DFT results

amorphous HfO2 with 6.7 OH per nm², butylamine adsorbed, 1.19 nm² cell / r2SCAN+rVV10 (remark: one patch of a glass that a learned potential made) / shortest N–Hf distance between the molecule and the surface (N in the molecule, Hf in the surface) 2.44 Å / Bader charge of the adsorbate 0.06 e